Simulation summary

Task: estimate the HSE result for monoclinic MnSnS4 (manganese tin sulfide) (P2/m) (+1.5% [010]/[001] shear strain).
Answer: largest atomic spin magnetic moment 3.525 μ_B

Q: What does PET-OMat-S (machine-learned potential) give for SrCu2Ga3 (P6/mmm)?
A: The frequency of the lowest Γ-point optical mode (negative values denote imaginary frequencies) is 69.28 cm-1.

Q: What does WC give for Sr4ZnO5 (I4/mmm)?
A: The theoretical band gap is 2.14 eV.

Q: What does r²SCAN give for tetragonal CoRu3Pd4Si4 (cobalt ruthenium palladium silicide) (I-42m)?
A: The net magnetization is 0.28 μB/atom.

Task: estimate the r²SCAN result for monoclinic ZnSiPSb (Cc) (remark: without LO-TO splitting).
Answer: highest-frequency Γ mode without LO–TO splitting 457 cm-1

Q: What does rSCAN give for Ti2WRh (P4/mmm)?
A: The V/N is 15.2 Å3/atom.

Q: What does r²SCAN give for Ir2Au5 (C2/m)?
A: The average distance from the Au site to its 12 nearest neighbors is 2.876 Å.

Task: estimate the rev-vdW-DF2 result for cubic intermetallic Fe2Rh (Fd-3m).
Answer: V/N 12.0 Å3/atom

Task: estimate the DFT-LDA result for tetragonal intermetallic RhCu2Al4 (I4/mmm).
Answer: DOS within ~0.2 eV of EF 0.307 states/eV per atom

Q: What does r²SCAN give for rhombohedral intermetallic RuCu4 (R-3m)?
A: The mass per unit volume is 9.790 g/cc, the avg. NN distance rNN is 2.532 Å, the unit cell dimension a is 2.581 Å, the unit-cell edge length c is 31.33 Å and the average distance from the Cu site to its 12 nearest neighbors is 2.565 Å.

Q: What does HSE06+D3(BJ) give for trigonal TiSn3SSe7 (P3m1)?
A: The formation energy per atom is -0.65 eV/atom.

Task: estimate the HSE result for monoclinic Nb2H (niobium hydride) (C2/m).
Answer: theoretical band gap 0.00 eV